Calculations on the second intermediate in the cleavage of the Si–Ge bond of the SiGe cluster model SiH$_{2}$(OH)-GeH$_{3}$ by NH$_{2}$O⁻ in aqueous solution (3 further explicit waters, etchant at 1 mol/L, associative path; at this point: with the bond broken and a new group on the center) with B3LYP-D4/C-PCM yield a r(Si–Ge_leaving) of 4.414 Å. With B3LYP-D4/C-PCM, we obtain for the fourth transition state in the aqueous cleavage of the Si-Ge bond of Si(OH)3-GeH3 (a cluster model of SiGe) by water (helped by NH3) (3 further explicit waters, etchant at 1 mol/L, associative path; at this point: H transfer) a r(Si–Ge_leaving) of 4.138 Å and an imaginary frequency magnitude of 1218 cm⁻¹. Calculations on the second intermediate in the aqueous cleavage of the Si-Ge bond of Si(GeH$_{3}$)(OH)$_{2}$-GeH$_{3}$ (a cluster model of SiGe) by F⁻ (2 further explicit waters, etchant at 1 mol/L, associative path; at this point: with the bond broken and a new group on the center) with B3LYP-D4/C-PCM yield a r(Si–Ge_leaving) of 4.127 Å, a new Si–F bond length of 1.629 Å and an angle between the newly bound group and the leaving group at the reaction center of 148 °. With B3LYP-D4/C-PCM, we obtain for the TS2 structure for aqueous-phase Si–Ge scission of Si(OH)$_{3}$-Ge(SiH$_{3}$)$_{3}$ (a molecular model of SiGe) by the HF$_{2}$⁻ anion (3 further explicit waters, etchant at 1 mol/L, associative path; at this point: Si-Ge breaks) a r(Si–Ge_leaving) of 2.934 Å and an imaginary frequency magnitude of 63 cm⁻¹. With B3LYP-D4/C-PCM, we obtain for intermediate no. 3 in the aqueous reaction of the HF$_{2}$⁻ anion that cleaves the Si-Ge bond of SiF$_{3}$-Ge(GeH$_{3}$)$_{3}$, a SiGe cluster model (3 further explicit waters, etchant at 1 mol/L, associative path; at this point: with the bond broken and a new group on the center) a r(Si–Ge_leaving) of 4.523 Å. With B3LYP-D4/C-PCM, we obtain for the second transition state in the aqueous cleavage of the Si-Ge bond of SiH(GeH3)(OH)-GeH3 (a cluster model of SiGe) by NH2O⁻ (3 further explicit waters, etchant at 1 mol/L, associative path; at this point: Si-Ge breaks) a r(Si–Ge_leaving) of 3.098 Å and an imaginary frequency magnitude of 55 cm⁻¹. Calculations on TS1 for Si-Ge hydrolysis of Si(OH)F$_{2}$-GeH$_{3}$ (SiGe cluster model) in water (3 further explicit waters, in pure water, associative path; at this point: Si-O forms and 2 H transfers) with B3LYP-D4/C-PCM yield a r(Si–Ge_leaving) of 2.403 Å, an imaginary frequency magnitude of 496 cm⁻¹, an incipient Si–O bond length of 1.808 Å and an angle θ between the incipient bond and the bond to the leaving group (LG) of 90 °. Calculations on the first intermediate for Si-Ge bond breaking with aqueous NH$_{2}$O⁻ as the etching species (SiGe represented by the SiH$_{3}$-GeH$_{3}$ cluster) (3 further explicit waters, etchant at 1 mol/L, associative path; at this point: adduct) with B3LYP-D4/C-PCM yield a r(Si–Ge_leaving) of 2.552 Å, a new Si–O bond length of 1.868 Å and an angle between the newly bound group and the leaving group at the reaction center of 177 °. Calculations on the third activated complex of the reaction in which an aqueous HF$_{2}$⁻ ion breaks the silicon–germanium bond of the SiGe model compound SiH$_{2}$(GeH$_{3}$)-GeH$_{3}$ (2 further explicit waters, etchant at 1 mol/L, associative path; at this point: Si-F forms and 2 H transfers) with B3LYP-D4/C-PCM yield a r(Si–Ge_leaving) of 4.275 Å, an imaginary frequency magnitude of 275 cm⁻¹, an incipient Si–F bond length of 2.193 Å and an angle θ between the incipient bond and the bond to the leaving group (LG) of 79 °. With B3LYP-D4/C-PCM, we obtain for the intermediate of Si-Ge bond oxidation by HO$_{2}$⁻ in water, computed on the Si(OH)$_{2}$F-GeH$_{3}$ cluster model of SiGe (3 further explicit waters, etchant at 1 mol/L, multistep oxidation; at this point: adduct) a r(Si–Ge_leaving) of 2.419 Å.